First-principles data

monoclinic HfS2Cl2 (C2/m)
functional: rev-vdW-DF2
V/N: 22.7 Å3/atom

orthorhombic IrRu4Sc6 (Imm2)
functional: DFT-r2SCAN
enthalpy of formation: -0.63 eV atom⁻¹

tetragonal Cu3Ag2 (101) surface (I4/mmm), thickness t = 8.2 Å
functional: DFT-r2SCAN
N(E) within ~0.2 eV of E_F: 0.337 states/eV per atom

MnP-type WP (Pnma), B substituting for P, 1 in 16
functional: PET-OMAD-S (machine-learned potential)
energy of substitution: 1.12 eV

monoclinic Al2In2ScN5 (Cm), neutral aluminum monovacancy (site 2 of 2), 30-atom supercell, elemental reference states
functional: MS2
remark: doubtful: it includes the strain energy of another functional's geometry
defect formation enthalpy ΔH_f: 7.09 eV

rhombohedral HgCdSeTe (11-20) surface (R3m), thickness t = 4.5 Å
functional: PET-MAD-S 1.6 (machine-learned potential)
surface energy γ: 0.20 J m-2

Pb3SnSe3Te (Amm2)
functional: DFT-HSE06
computed maximum gap around the Fermi energy: 0.239 eV
computed HOMO-LUMO gap: 0.239 eV

tetragonal BiPd4Pt4 (110) surface (I4/mmm), thickness t = 12.0 Å
functional: r2SCAN+SOC
N(E) within ~0.2 eV of E_F: 1.020 states/eV per atom